{"formula": "In-Zn-O in the amorphous phase (In:Zn at. ratio 1:1)", "case": "O atom (bonded to 2 In and 2 Zn; 3.01 Å from the defect) at interstitial H (charge -1; as H on metal; nearest metals In at 1.8 Å, Zn at 2.6 Å, In at 3.1 Å, Zn at 3.1 Å and Zn at 3.1 Å)", "xc": "r2SCAN", "remark": "not checked against measurements; a learned potential made the glass; usually not the lowest form at this charge; without the cell's charged background, about 0.2 eV higher per unit of positive charge; with the core hole its sign may differ", "initial-state O 1s binding-energy shift (relative to its element's mean in the defect-free film) [eV]": 0.14, "initial-state O 1s binding-energy shift (relative to the same atom without the defect) [eV]": -0.30}
{"formula": "a-InGaZnO4", "case": "O atom (bonded to 2 In and 1 Ga; 2.80 Å from the defect) at an O vacancy with one H 4.1 Å away (charge -1; as H on metal; the missing O was bonded to 2 Ga and 1 Zn; the metals nearest to the vacant site are In at 2.0 Å, In at 2.1 Å, In at 2.4 Å, Ga at 2.8 Å and Ga at 3.5 Å)", "xc": "r2SCAN", "remark": "not checked against measurements; a learned potential made the glass; it may ionize in a larger cell; metals trap two of the electrons, and in HSE06 such forms are almost never as stable as charge +1; without the cell's charged background, about 0.2 eV higher per unit of positive charge; with the core hole its sign may differ", "initial-state O 1s binding-energy shift (relative to its element's mean in the defect-free film) [eV]": -0.32, "initial-state O 1s binding-energy shift (relative to the same atom without the defect) [eV]": -0.25}
{"formula": "a-Ga2O3", "case": "O atom (bonded to 3 Ga; 2.68 Å from the defect) at an O vacancy holding two H (charge +2; as one H on metal and a hydroxyl; the missing O was bonded to 3 Ga; nearest metals Ga at 1.8 Å, Ga at 1.9 Å, Ga at 2.3 Å, Ga at 3.0 Å and Ga at 3.7 Å)", "xc": "r2SCAN", "remark": "not checked against measurements; a learned potential made the glass; without the cell's charged background, about 0.2 eV higher per unit of positive charge; with the core hole its sign may differ", "initial-state O 1s binding-energy shift (relative to its element's mean in the defect-free film) [eV]": 0.61, "initial-state O 1s binding-energy shift (relative to the same atom without the defect) [eV]": 0.23}
{"formula": "In-Zn-O in the amorphous phase (In:Zn at. ratio 5:1)", "case": "O atom (bonded to 4 In; to 3 In without the defect; 3.34 Å from the defect) at an O vacancy (charge +2; the missing O was bonded to 3 In and 1 Zn; nearest metals Zn at 2.1 Å, In at 2.4 Å, In at 2.5 Å, In at 2.6 Å and In at 3.1 Å)", "xc": "r2SCAN", "remark": "not checked against measurements; a learned potential made the glass; without the cell's charged background, about 0.2 eV higher per unit of positive charge; with the core hole its sign may differ", "initial-state O 1s binding-energy shift (relative to its element's mean in the defect-free film) [eV]": -0.42, "initial-state O 1s binding-energy shift (relative to the same atom without the defect) [eV]": -0.10}